Calculated properties

With HISS, we obtain for near-interfacial V_O defect containing 2 added F atoms, a-ZrO2 on a-SiO2 (d_int = 0.3 Å (in a-ZrO2, from interface #1)) (remark: one site in one model; a lower structure may be missing; not checked against measurements) a binding energy of 2 F relative to free atoms (positive = bound), with the Fermi level at the valence band maximum of amorphous ZrO2 of 3.45 eV and an energy required to remove 2 F as free atoms, with EF at the mid-gap of amorphous ZrO2 of 9.31 eV. With harmonic transition-state theory on optB88-vdW//rev-vdW-DF2, we obtain for the reaction Rh(C2H4)2(acac)* → Rh(C2H4)(acac)* + C2H4* on Rh(111) precovered with 23.5 B per nm² (1.57 nm² cell, acac: acetylacetonate) (remark: the same calculation in rev-vdW-DF2 missed its lab check on clean surfaces' barriers; the layer has a lower arrangement that the search missed; the surface itself rearranges; the search may have missed a lower arrangement of the layer; may be too fast, as any rise to the separated fragments isn't counted) a reactive sticking coefficient at 300 °C (log10) of 0.0. With HSE06 hybrid DFT, we obtain for interstitial Au in cubic CdS (#216) (chemical potentials referenced to the elemental phases) (remark: a lower state may be missing; not checked against measurements) a defect formation enthalpy with the Fermi energy at midgap of 1.09 eV, a q minimizing the formation energy E_f(q) at EF = Eg/2 above the VBM of 1 e and a charge-state +1 formation energy (EF at the VB maximum) of 0.04 eV. With HSE06 on r2SCAN geometries, we obtain for an added Co atom in a-SrTiO3 (q = +2 e, Fermi level in mid-gap, arithmetic mean over the global-minimum sites of the cells) (remark: not checked against measurements; a learned potential made the glass) a dissolution energy with respect to a free Co atom of -4.43 eV. With HSE06 on r2SCAN geometries, we obtain for an O atom (bonded to 3 In and 1 Ga; 3.36 Å from the defect) at an O vacancy holding one H (charge -1; as H on metal; the missing O was bonded to 2 In and 2 Zn; nearest metals In at 1.7 Å, In at 2.1 Å, Zn at 2.3 Å, Zn at 2.3 Å and In at 3.2 Å) in In-Ga-Zn oxide (amorphous, 4:2:3 metal atomic ratio) (remark: such values missed their lab check; a learned potential made the glass; metals trap two of the electrons, and in HSE06 such forms are almost never as stable as charge +1) a ¹⁷O C_Q of 2.30 MHz. Calculations on a polar Pca2_1 ZrO2(111) slab between the (0001) faces of two ruthenium electrodes shorted together (6 cation planes thick, hcp Ru strained to fit the film, abrupt single-domain model, polarization counted from cubic fluorite, polarized from bottom to top, with one O vacancy just under cation plane 2 from the bottom (by its place in the cubic fluorite), on a site that is fourfold in the bulk, one per 46 Å², neutral cell) with r2SCAN+rVV10 (remark: not checked against measurements; includes a local reversal of the film's polarization; the defect may be spread over several sites) yield a vacancy formation energy E_f (O2 reference at 0 K, no correction) of 5.45 eV. Calculations on Cu diffusing by the vacancy mechanism in cubic RuSi (#221) (Ru sublattice, paired with V_Ru, rich limits at the elemental references or the onset of spontaneous vacancy formation, other compounds not considered) with PBEsol on r2SCAN geometries (remark: the same calculation in r2SCAN missed its lab check; an upper bound; diffusion in real samples may be far faster) yield a Q with thermal equilibrium vacancies (Ru-rich limit) of 5.02 eV and a Q with thermal equilibrium vacancies (Si-rich limit) of 4.10 eV. With RPBE//r2SCAN+rVV10, we obtain for the etch step (*Ge)(*Si)(*SiCl)GeCl + Cl(g) → (*Ge)(*SiCl)GeCl2 + *Si• (Cl• breaking the Ge-Si back bond, from the Ge side) on Si0.5Ge0.5(100) (2×1) reconstruction with one Cl on each atom of the dimers (at a site where one Ge atom starts bonded to Cl at 2.16, Si at 2.41, Si at 2.47, Ge at 2.44 Å, 1.22 nm² cell) (remark: not checked against measurements; its electronic state is in doubt; one random arrangement of the alloy; other bonds change too; without the halogen atom's spin-orbit coupling) a reaction energy referenced to the separated reactants of -0.60 eV. With HISS, we obtain for Si replacing Hf neighboring C replacing O in monoclinic HfO2 (4-fold Hf-coordinated O site, mean distance 2.20 Å, total magnetic moment 1 μB for q = -1 and 0 μB for q = -2) (remark: one charge is never the lowest (negative U); such barriers missed their lab check, and real ones can be far lower) a classical electron-capture energy barrier from the crossing of the configuration-coordinate curves, initial charge -1 of 0.40 eV and an activation barrier for capture of an electron at charge -1, Marcus model of 0.39 eV. Calculations on 6L WS2 (AbA/BcB/CaC/AbA/BcB/AbA) (stacking listed bottom to top, anions in uppercase) with r2SCAN+rVV10 (remark: not checked against measurements) yield an avg. ESP at layer 5 atoms minus avg. ESP at layer 4 atoms (bottom-up numbering) of -54.9 mV, a number of electrons transferred per unit area from layer 4 to layer 5 above it of 1.71 ×10¹² cm⁻², an avg. ESP at layer 6 atoms minus avg. ESP at layer 5 atoms (bottom-up numbering) of 45.9 mV and a number of electrons transferred per unit area from layer 5 to layer 6 above it of -1.65 ×10¹² cm⁻². Calculations on an added Rh atom in a-MgAl2O4 (q = +1 e, Fermi level in mid-gap, arithmetic mean over the global-minimum sites of the cells) with r2SCAN+rVV10 on r2SCAN geometries (remark: not checked against measurements; a learned potential made the glass) yield a solution energy referenced to bulk Rh of 2.92 eV and a dissolution energy with respect to a free Rh atom of -2.86 eV. Calculations on gaseous RhCp(cod) (name: (1,5-cyclooctadiene)(cyclopentadienyl)rhodium) with binary-encounter-Bethe (BEB) theory on G0W0 levels//ωB97X-D3(BJ) (remark: not checked against measurements) yield a 50 eV total electron ionisation (EI) cross-section of 40.7 Å², a 70 eV total electron ionisation (EI) cross-section of 42.5 Å², a 100 eV total electron ionisation (EI) cross-section of 40.9 Å², a 200 eV total electron ionisation (EI) cross-section of 32.2 Å², a 500 eV total electron ionisation (EI) cross-section of 18.8 Å² and a 1000 eV total electron ionisation (EI) cross-section of 11.4 Å².